{"compound": "SrCaMg2O8", "space_group": "P-1", "method": "DFT (LDA)", "remark": "doubtful: it includes the strain energy of another functional's geometry", "energy of mixing from CaMgO4 and SrMgO4 in the P21/c structure [meV/atom]": 3.385}